DFT results

Q: What does DFT-r2SCAN give for Ag2Ir4MoTi (P-4m2)?
A: The mean atomic volume is 15.0 Å³ per atom.

Task: estimate the DFT-r2SCAN result for HfGeSi2O8 (P3) (+1.6% biaxial strain in the (0001) plane) (remark: doubtful).
Answer: direction-averaged hole mass m_h (harmonic mean) 2.370 mₑ

Task: estimate the DFT-PBEsol result for Cu3GaTe4 (I-42m).
Answer: calculated band gap 0.00 eV

Task: estimate the HSE12s result for Ta7Ir (Im-3m) (remark: without LO-TO splitting).
Answer: top zone-centre optical mode 194 cm^-1

Task: estimate the HSE03 result for Bi2NiMn6 (P-62m).
Answer: calculated band gap 0.00 eV

Task: estimate the DFT-r2SCAN result for Mo8Co (I4/mmm).
Answer: mean atomic volume 15.3 Å³ per atom

Task: estimate the GFN1-xTB (tight binding) result for BAl3P3As (P3m1).
Answer: modulus of rigidity (Hill average) 36.15 GPa, isotropic Young's modulus in the Voigt–Reuss–Hill (VRH) scheme 94.91 GPa, C11 131.7 GPa, C12 66.61 GPa, C13 45.70 GPa and C33 182.8 GPa

Q: What does TPSS give for Au5Mn2 (C2/m) (ferromagnetic)?
A: The density of states within about 0.4 eV of the Fermi energy is 0.326 states/eV per atom, the spin polarisation of the electronic states near the Fermi level is -11.37 % and the highest spin magnetic moment among all atomic sites is 4.168 μB.

Task: estimate the HSE06+D3 result for C8H16N2O8S2 (P-1) (remark: doubtful: the result may have an error that comes from the set-up or the analysis).
Answer: average electron effective mass 3.94 mₑ

Task: estimate the r2SCAN+SOC result for In4YLaCa2Si4 (C2/m) (remark: doubtful: it includes the strain energy of another functional's geometry).
Answer: heat of formation -0.42 eV per atom

Q: What does r2SCAN+rVV10 give for InMo4Ti (F-43m)?
A: The density of states within about 0.2 eV of the Fermi energy is 0.812 states/eV per atom.

Task: estimate the DFT-PBEsol result for InMg2SrGe (I4mm).
Answer: heat of formation -0.40 eV per atom